DFT results

formula	symmetry	theory	density of states within about 0.4 eV of the Fermi energy [states/eV per atom]	ΔE vs. F-43m order [meV atom⁻¹]
Li-Zr-Pd-Al compound LiZrPdAl	P4/nmm	rMS-RPBEl	0.378	180.5